DFT results

formula  symmetry  system  theory  result
Rb2CaSn2S4  #12  Mössbauer hyperfine parameters of 119Sn  r2SCAN+rVV10  isomer shift against CaSnO3 or SnO2 (Sn) 2.79 mm/s; quadrupole splitting (Sn) 1.21 mm/s; field gradient Vzz (Sn) -14.6 ×10²¹ V/m²; field gradient's asymmetry (Sn) 0.05
RbAs4O6I  P6/mmm  -  r2SCAN+rVV10  distance to the next valence band 1.14 eV
C10H11BrO3  Cc  -  r2SCAN with spin–orbit coupling  r2SCAN gap with the coupling 3.91 eV
Ca6Cu2Al  Immm  -  r²SCAN  colour CIELAB (L*) 84; colour CIELAB (a*) -2; colour CIELAB (b*) 9; colour CIELAB (C*) 9